| compound | system | functional | length of the new Al-N bond in the product [Å] | length of the new Al-H bond in the product [Å] |
|---|---|---|---|---|
| H/GaN(0001̄) | reaction AlCH3(g) + H* → AlH(CH3)* (insertion in a surface bond) at a surface N atom, H-covered to 0.75 monolayer, 1.05 nm² periodic surface cell | r2SCAN+rVV10 | 2.00 | 1.62 |
| H/InN(0001̄) | reaction AlCH3(g) + H* → AlH(CH3)* (insertion in a surface bond) at a surface N atom, H-covered to 0.75 monolayer, 1.30 nm² periodic surface cell | r2SCAN+rVV10 | 1.99 | 1.62 |